Simulation summary

At the MVS level, Be2CuScTe4 in #42 shows a calculated E_g of 1.5 eV.
At the RPA@r²SCAN level, NCl in #2 (remark: doubtful: it includes the strain energy of another functional's geometry) shows a formation energy of -0.1 eV/atom.
At the DFT-HSE06 level, HfC12 in #225 (using the HfB12 cell parameters) shows a calculated E_g of 0.0 eV.
At the PBEsol+D3(BJ) level, Zn3Bi2S2Cl8 in #12 shows a hole conductivity effective mass (directional harmonic mean) of 1.401 m0.
At the DFT-r2SCAN level, CoCu3Ni3 in Imm2 shows an electronic DOS in a window of about ±0.2 eV centered on the Fermi energy of 0.899 states/eV per atom, a degree of spin polarisation around E_F of -56.92 % and a maximum atom-resolved spin moment of 1.904 Bohr magnetons.
According to DFT-r2SCAN, ZrMn2 in #227 has a calculated density of 7.462 g/cc, a mean NN distance of 2.655 angstrom, a lattice parameter a of 7.101 angstrom and a ⟨d_NN⟩ (Zr site, 16-fold coordination) of 2.977 angstrom.
According to SCC-DFTB+LJ (tight binding), C18H12 in #15 (pressure: 1.5 GPa) (remark: doubtful) has a hole conductivity effective mass (directional harmonic mean) of 7.000 m0.
At the DFT-PBEsol level, YCrGa5 in P4/mmm (spins ferromagnetic) shows an atomic volume of 18 Å³/atom.
According to OFR2, Pt8Al in #139 (uniaxial strain ∥ [001]: -1%) has an electronic DOS in a window of about ±0.2 eV centered on the Fermi energy of 0.893 states/eV per atom, a ΔE vs. the undeformed cell of 0.627 meV atom⁻¹ and a uniaxial stress (+ tensile, − compressive) of -1.366 GPa.
At the r²SCAN+D3(BJ)-ATM level, cubic perovskite barium titanate shows a calculated minimum direct energy gap of 2.290 eV. Measurements on BaTiO3 (Pm-3m) find a band gap of 3.41 eV (thermal gap from high-temperature equilibrium conductivity (above 600 C), conductivity minimum vs PO2).
According to r²SCAN+SOC, CsVCl6 in R-3m has an atomic volume of 30 Å³/atom.
At the SevenNet-0 (machine-learned potential) level, YTaBi2O8 in #35 shows an atomic volume of 15 Å³/atom.
At the BEEF-vdW level, Hf3SiO in Cmcm (+4.5% shear strain between [100] and [010]) shows an electronic DOS in a window of about ±0.2 eV centered on the Fermi energy of 0.296 states/eV per atom.
According to MACE-MPA-0 (machine-learned potential), lead telluride in #194 (uniaxial strain ∥ [0001]: -2%) has a ΔE vs. the undeformed cell of 2.266 meV atom⁻¹ and a uniaxial stress (+ tensile, − compressive) of -1.008 GPa.
According to DFT-PBEsol, TiVF6 in #139 (using the ZrVF6 cell parameters) has a maximum atom-resolved spin moment of 2.355 Bohr magnetons.
At the PET-OMat-S (machine-learned potential) level, ScHfMn4 in #123 shows a K_0 of 128 GPa.